DFT results

Crystal & Space group & Method & Result \\
\hline
CoHgO4V & Cmcm, no. 63 & PBE+U & net magnetic moment μ 0.6 Bohr magnetons per atom \\
TiPd2Te4Se2 & P3m1 & PBE+D3(BJ) & lattice constant a 3.848 angstrom; c 16.14 angstrom; D_calc 7.453 g/cm^3; mean nearest-neighbor separation 2.652 angstrom \\